DyPdGa [Pnma] by r²SCAN, Reuss's bound at 300 K -> Reuss bulk modulus at 300 K by r2SCAN 98.3 GPa